Calculated properties

With PBEsol, we obtain for In8S4SeTe3 in Cmm2, #35 a lattice constant a of 6.765 Å, a lattice constant b of 11.42 Å, a lattice constant c of 11.21 Å, a density of 5.783 g/cm³, a mean distance to the nearest neighbour of 2.763 Å and a shortest distance from In to its first shell of neighbours of 2.499 Å.